compound & case & theory & remark & result \\
\hline
the reaction CHCHCHCCH* → CHCCHCHC* + H* on Ru(10-11) & - & optB88-vdW//rev-vdW-DF2 & not checked against measurements & ΔE_rxn (species adsorbed separately) -0.36 eV \\
M-phase (P21/c) ZrO2 (011) film with 8 layers of metal ions and vacuum on both sides & biaxial strain ε = +1.5%, bare surfaces & r²SCAN+rVV10 & not checked against measurements & surface energy γ (mean of both faces, relative to the equally strained crystal) 1.74 J/m²; energy above the unstrained bulk P21/c phase 544.9 meV per cation; E_rel of the parent bulk at equal strain (ref. unstrained bulk m-phase, P21/c) 13.8 meV per cation; magnitude of the vacuum-level step across the film 0.00 eV \\
bare, unpassivated NiSi(010) (space group No. 62, Pnma setting, b shortest) & Cl atom (bonded to Si of the surface) of reacted SiH3Cl (split into SiH3 (on Ni and Si) and Cl (on Si)), adsorbate coverage of 0.89 per nm² & r²SCAN ΔSCF on r²SCAN+rVV10 geometries & its lab check passed, but had no case like this; the thin slab distorts; the surface is metastable, as it has a lower form; other products may be lower & binding energy of the Cl 2p3/2 photoemission line (zero at the Fermi level, calibrated using one measured line) 198.76 eV \\
amorphous In-Ga-Zn oxide (In:Ga:Zn = 1:1:4) & O atom (bonded to 4 Zn; 3.15 Å from the defect) at an O vacancy holding two H (charge +2; as one H on metal and a hydroxyl; the missing O was bonded to 1 Ga and 2 Zn; nearest metals Ga at 1.8 Å, Zn at 1.9 Å, Zn at 2.9 Å, Ga at 3.3 Å and Zn at 3.4 Å) & LAK on r²SCAN geometries & such values missed their lab check; a learned potential made the glass & ¹⁷O quadrupolar coupling constant C_Q 1.54 MHz \\
reduced-density amorphous InGaZnO4 (ρ = 4.75 g cm⁻³) & In atom (neighbours O at 2.06, 2.08, 2.10 and 2.23 Å; nearest metal Zn at 3.00 Å; 2.46 Å from the defect) at an O vacancy holding two H (charge +1; as H2; the missing O was bonded to 2 In, 1 Ga and 1 Zn; nearest metals Zn at 2.2 Å, Ga at 2.3 Å, In at 2.6 Å, In at 2.6 Å and Ga at 3.2 Å) & DFT (r2SCAN) & not checked against measurements; a learned potential made the glass; this method's Ga and In couplings were 30 to 70% too small in two measured radicals; the isotropic part lacks core polarization; this form is never the stable one in HSE06 & Fermi contact term for ¹¹⁵In 149 MHz; principal hyperfine parameter Aii of ¹¹⁵In (smallest in magnitude) 141 MHz; principal ¹¹⁵In hyperfine coupling constant of intermediate magnitude 143 MHz; ¹¹⁵In hyperfine coupling tensor principal component (largest in magnitude) 162 MHz \\
Cu2O(100) with 5.6 bridging OH per nm² (a model of copper's native oxide) & reaction O-H* + Ru(chd)(CO)3 → O-Ru(CO)3(chd·H)* (Ru(chd)(CO)3 = tricarbonyl(1,3-cyclohexadiene)ruthenium), 1.43 nm² cell, gas at 10 Pa & transition-state theory on rev-vdW-DF2//r²SCAN+rVV10 & this method missed its lab check on sticking probabilities; a lower path may exist; with estimated vibrations & decadic logarithm of the rate coefficient in s⁻¹ for reaction out of the adsorbed state at 250 °C -1.5 \\
amorphous HfO2 between TiN(001) electrodes with 5.2 more O per nm² & O atom (bonded to 1 Mg at 1.91 Å and 2 Hf at 2.00 to 2.04 Å; bonded to the added Mg; 4.2 Å into the amorphous HfO2 from the electrode's outer plane) at Mg on Hf's site (3.1 Å into the amorphous HfO2 from the electrode's outer plane) in a stack & PBEsol ΔSCF on r²SCAN geometries & atoms' shifts narrowly missed their lab check; one small model of the interface; the stack has a lower, rebuilt form; the oxide's binding energies are probably too high & oxygen 1s photoelectron binding energy Eb below the Fermi level, calibrated to one experimental reference line 529.33 eV \\
H_i in a-Ga2O3 & 180-atom cell, configuration 3 & HISS & a learned potential made the glass; the activation energy is too high, to judge by measurements & migration energy for long-range transport measured from the global-minimum site, charge state +1 1.50 eV \\
polar orthorhombic (Pca21) ZrO2 with V on 12.5% of the cation sites and compensating vacancies on 3.12% of the cation sites & stress-free, one quasi-random Zr27V4O64 cell, uniform polarization reversal with the polar and spacer layers swapping roles & DFT (LDA) & the same calculation in r2SCAN+rVV10 missed its lab check; real films switch at far lower fields & intrinsic switching field from the maximum slope of the energy path, forward 8.7 MV/cm; ideal coercive field from the steepest point of the switching energy profile, backward 8.9 MV/cm \\
isolated neutral Br–Bi atom pair & collision: head-on, energy: CM frame, electronic state: lowest found & scalar-relativistic ωB97M-V & not checked against measurements & r_min at 300 eV 0.971 angstrom; r_min at 1000 eV 0.719 angstrom; r_min at 3000 eV 0.522 angstrom \\
otherwise hydrogen-terminated Si(111) surface & reaction SiH2Cl2(g) → SiHCl2* + H* (dissociative adsorption) at two neighbouring top atoms (bare Si and bare Si), periodic surface cell, 1.15 nm² & rev-vdW-DF2//r²SCAN+rVV10 & not checked against measurements & reactant adsorption energy (negative if bound) -0.35 eV; reaction energy relative to the separated reactants -2.58 eV \\
clean monoclinic HfO2(-111) substrate after H2S adsorption & molecularly adsorbed at 0.76 per nm² & r²SCAN+rVV10 & not checked against measurements; at best metastable, as a reacted form is lower in r2SCAN+rVV10 & adsorption energy E_ads (negative = exothermic) -0.90 eV \\
the gas-phase dissociative ionization e⁻ + Zr(NMe2)4 → Zr(NMe2)3⁺ + NMe2 + 2 e⁻ & - & PBE0-D3(BJ)//ωB97X-D3(BJ) & not checked against measurements & thermochemical threshold Eth(0 K) 8.78 eV \\
amorphous indium gallium oxide with an atomic In:Ga ratio of 1:1 & In atom (bonded to 6 O at 2.10 to 2.36 Å), quenched structure 4, no defects & r²SCAN with semicore states & such values missed their lab check, which had only other elements; a learned potential made the glass & indium-115 quadrupolar coupling C_Q -188 MHz \\
decomposition of surface-bound CCHCHCHC to surface-bound CCHCCHC and hydrogen adatom on Co(0001) & - & rev-vdW-DF2 & - & C-H bond length in the transition state (breaking bond) 1.63 angstrom; magnitude of the imaginary vibrational wavenumber at the saddle point, slab kept rigid 806 cm-1; total net Bader charge of the adsorbed species in the TS geometry -1.36 e; zero-point energy correction to the forward activation energy -0.18 eV \\
interstitial O in amorphous In-Zn oxide (In:Zn = 1:3) & at a site where it rests at charge 0 as a peroxide ion, with O bonded to Zn at 2.00 Å, Zn at 2.08 Å, Zn at 2.22 Å, and O bonded to Zn at 2.04 Å, In at 2.13 Å, Zn at 2.13 Å & hybrid DFT (HSE06) & a learned potential made the glass; not checked against measurements, and a related check on crystals missed; a single hole may be bound too weakly; one site in one model; a lower form of another sort isn't counted & Ec − ε(1-/0) 0.33 eV; Ec − ε(2-/1-) 0.80 eV; ε(1-/0) − Ev 1.60 eV; ε(2-/1-) − Ev 1.13 eV \\